revPBE run on GdAg3B (Pm-3m, cubic) (remark: doubtful) finished: D(E) averaged from about 0.2 eV below to about 0.2 eV above EF = 0.401 states/eV per atom, near-EF spin polarization = 42.01 %